Calculated properties

Crystal & Case & Method & Remark & Result \\
\hline
bare monoclinic HfO2(-111) & surface Hf atom (bonded to 6 O, and to C of the adsorbate; 1.1 Å below the adsorbate-free surface's top heavy atom) beside intact adsorbed CO, coverage 0.76 per nm² & r2SCAN ΔSCF on r2SCAN+rVV10 geometries & its lab check passed, but had no case like this; less sure for a transition metal in a compound & Hf 4f7/2 CLS relative to the substrate component 0.26 eV; Hf 4f7/2 CLS in the initial-state approximation, relative to the substrate peak 0.17 eV; final-state (screening) contribution to the Hf 4f7/2 binding energy shift from the substrate line 0.09 eV \\
gaseous Al(NEt2)2 & name: bis(diethylamido)aluminium & G0W0@ωB97X-D3(BJ)//ωB97X-D3(BJ) & not checked against measurements & binding energy of occupied level 13, counted from the highest, with levels of like energy grouped 13.9 eV; binding energy of occupied level 14, counted from the highest, with levels of like energy grouped 14.3 eV; binding energy of occupied level 15, counted from the highest, with levels of like energy grouped 14.6 eV; binding energy of occupied level 16, counted from the highest, with levels of like energy grouped 15.5 eV; binding energy of occupied level 17, counted from the highest, with levels of like energy grouped 15.8 eV; binding energy of occupied level 18, counted from the highest, with levels of like energy grouped 16.5 eV \\